Compound & Space group & Functional & Result \\
\hline
Ta3CrAl2C & Fd-3m & r2SCAN & field gradient Vzz (C) -0.44 ×10²¹ V/m²; field gradient's asymmetry (C) 0.00 \\
rhombohedral GeLa$_8$Sb$_3$Te$_4$ & R$\bar{3}$m & r2SCAN+rVV10 & field gradient Vzz (Ge) 0.83 ×10²¹ V/m²; field gradient's asymmetry (Ge) 0.00; quadrupole coupling size (Ge) 3.95 MHz; highest NQR line (Ge) 0.658 MHz; field gradient Vzz (Sb) 1.78 ×10²¹ V/m²; field gradient's asymmetry (Sb) 0.49 \\
Cs2Rb2BeAs2 & R-3m & r2SCAN+rVV10 & field gradient Vzz (Cs) -0.89 ×10²¹ V/m²; field gradient's asymmetry (Cs) 0.00; quadrupole coupling size (Cs) 0.074 MHz; highest NQR line (Cs) 0.016 MHz; field gradient Vzz (Rb) 5.72 ×10²¹ V/m²; field gradient's asymmetry (Rb) 0.00 \\
cubic cobalt diselenide & - & r2SCAN & field gradient Vzz (Co) -2.24 ×10²¹ V/m²; field gradient's asymmetry (Co) 0.00; quadrupole coupling size (Co) 22.7 MHz; highest NQR line (Co) 4.87 MHz; field gradient Vzz (Se) 33.3 ×10²¹ V/m²; field gradient's asymmetry (Se) 0.00 \\
KCm2NbO6 & C2/m & r2SCAN & field gradient Vzz (K) 2.30 ×10²¹ V/m²; field gradient's asymmetry (K) 0.55; quadrupole coupling size (K) 3.36 MHz; highest NQR line (K) 1.76 MHz; field gradient Vzz (Nb) 8.85 ×10²¹ V/m²; field gradient's asymmetry (Nb) 0.04 \\
tetragonal FePd$_3$Pt$_4$ intermetallic & I4/mmm & r2SCAN & field gradient Vzz (Fe) -1.55 ×10²¹ V/m²; field gradient's asymmetry (Fe) 0.00 \\
Hf5TaCo6 & Immm & r2SCAN & field gradient Vzz (Ta) -1.87 ×10²¹ V/m²; field gradient's asymmetry (Ta) 0.42; quadrupole coupling size (Ta) 143 MHz; highest NQR line (Ta) 30.1 MHz \\
Y8Ag2In & C2/m & r2SCAN & field gradient Vzz (Ag) -10.2 ×10²¹ V/m²; field gradient's asymmetry (Ag) 0.30; field gradient Vzz (In) 3.71 ×10²¹ V/m²; field gradient's asymmetry (In) 0.68; quadrupole coupling size (In) 69.2 MHz; highest NQR line (In) 11.1 MHz \\
orthorhombic SrPd$_2$In$_5$ intermetallic & Immm & r2SCAN & field gradient Vzz (Sr) 5.03 ×10²¹ V/m²; field gradient's asymmetry (Sr) 0.11; quadrupole coupling size (Sr) 37.1 MHz; highest NQR line (Sr) 6.18 MHz \\
rhombohedral V$_4$CH$_3$ & R$\bar{3}$m & r2SCAN & field gradient Vzz (C) 0.38 ×10²¹ V/m²; field gradient's asymmetry (C) 0.00 \\
monoclinic SSe$_2$Zr$_2$ & C2/c & r2SCAN & field gradient Vzz (Zr) 1.73 ×10²¹ V/m²; field gradient's asymmetry (Zr) 0.32; quadrupole coupling size (Zr) 7.36 MHz; highest NQR line (Zr) 2.17 MHz; field gradient Vzz (S) -1.17 ×10²¹ V/m²; field gradient's asymmetry (S) 0.16 \\
monoclinic Ba$_6$Bi$_2$NP & P2$_1$/c & r2SCAN+rVV10 & field gradient Vzz (Bi) 10.8 ×10²¹ V/m²; field gradient's asymmetry (Bi) 0.92; quadrupole coupling size (Bi) 110 MHz; highest NQR line (Bi) 17.0 MHz; field gradient Vzz (P) 0.66 ×10²¹ V/m²; field gradient's asymmetry (P) 0.43 \\
tetragonal silver magnesium sulfide Ag$_6$MgS$_4$ & P4$_2$/nmc & r2SCAN & field gradient Vzz (Mg) 0.51 ×10²¹ V/m²; field gradient's asymmetry (Mg) 0.00; quadrupole coupling size (Mg) 2.44 MHz; highest NQR line (Mg) 0.732 MHz; field gradient Vzz (S) 3.29 ×10²¹ V/m²; field gradient's asymmetry (S) 0.44 \\
orthorhombic GeNNi$_2$Sr & Cmcm & r2SCAN & field gradient Vzz (Sr) -5.67 ×10²¹ V/m²; field gradient's asymmetry (Sr) 0.84; quadrupole coupling size (Sr) 41.8 MHz; highest NQR line (Sr) 6.55 MHz; field gradient Vzz (Ni) 1.67 ×10²¹ V/m²; field gradient's asymmetry (Ni) 0.47 \\
monoclinic Cu$_2$MnSe$_2$SnTe$_2$ & C2 & r2SCAN+rVV10 & field gradient Vzz (Se) 24.8 ×10²¹ V/m²; field gradient's asymmetry (Se) 0.05 \\
tetragonal CoGa$_2$Ir$_2$NiTi$_2$ & P$\bar{4}$m2 & r2SCAN & field gradient Vzz (Ti) -0.28 ×10²¹ V/m²; field gradient's asymmetry (Ti) 0.94; quadrupole coupling size (Ti) 1.70 MHz; highest NQR line (Ti) 0.330 MHz; field gradient Vzz (Co) -0.02 ×10²¹ V/m²; field gradient Vzz (Ga) -0.24 ×10²¹ V/m² \\
monoclinic radium strontium phosphide RaSrP$_6$ & Cm & r2SCAN & field gradient Vzz (Ra) -13.2 ×10²¹ V/m²; field gradient's asymmetry (Ra) 0.22; field gradient Vzz (Sr) -3.63 ×10²¹ V/m²; field gradient's asymmetry (Sr) 0.72; quadrupole coupling size (Sr) 26.8 MHz; highest NQR line (Sr) 4.27 MHz \\
monoclinic As$_3$C$_3$Cr$_2$Ti$_4$ & C2/c & r2SCAN & field gradient Vzz (Cr) 0.83 ×10²¹ V/m²; field gradient's asymmetry (Cr) 0.39; quadrupole coupling size (Cr) 3.00 MHz; highest NQR line (Cr) 1.54 MHz \\
SrPdCu & Imma & r2SCAN & field gradient Vzz (Sr) -0.37 ×10²¹ V/m²; field gradient's asymmetry (Sr) 0.27; quadrupole coupling size (Sr) 2.72 MHz; highest NQR line (Sr) 0.450 MHz; field gradient Vzz (Pd) -12.5 ×10²¹ V/m²; field gradient's asymmetry (Pd) 0.28 \\
monoclinic Cs$_2$F$_7$Nb$_3$O$_5$ & C2/c & r2SCAN & field gradient Vzz (Cs) 6.56 ×10²¹ V/m²; field gradient's asymmetry (Cs) 0.72; quadrupole coupling size (Cs) 0.544 MHz; highest NQR line (Cs) 0.110 MHz \\
NH4RbBr2 & I41/amd & r2SCAN & field gradient Vzz (Rb) 1.47 ×10²¹ V/m²; field gradient's asymmetry (Rb) 0.00; quadrupole coupling size (Rb) 4.74 MHz; highest NQR line (Rb) 2.37 MHz; field gradient Vzz (N) -0.26 ×10²¹ V/m²; field gradient's asymmetry (N) 0.00 \\
Y2RuGeSi & C2/m & r2SCAN & field gradient Vzz (Ru) 3.61 ×10²¹ V/m²; field gradient's asymmetry (Ru) 0.82; quadrupole coupling size (Ru) 40.1 MHz; highest NQR line (Ru) 10.9 MHz; field gradient Vzz (Ge) 9.76 ×10²¹ V/m²; field gradient's asymmetry (Ge) 0.42 \\
orthorhombic TiPd$_2$Au intermetallic & Pmmn & r2SCAN & field gradient Vzz (Ti) 2.18 ×10²¹ V/m²; field gradient's asymmetry (Ti) 0.20; quadrupole coupling size (Ti) 13.0 MHz; highest NQR line (Ti) 2.77 MHz; field gradient Vzz (Pd) -1.07 ×10²¹ V/m²; field gradient's asymmetry (Pd) 0.02 \\
Zr2Se & P4/nmm & r2SCAN & field gradient Vzz (Se) 0.49 ×10²¹ V/m²; field gradient's asymmetry (Se) 0.00 \\